Simulation summary

Task: estimate the PBEsol result for an ordered alloy with La on 1 of 16 W sites in W [Im-3m] (neutral W15La cell of symmetry Pm-3m).
Answer: average lattice parameter a referred to the host unit cell 3.184 Å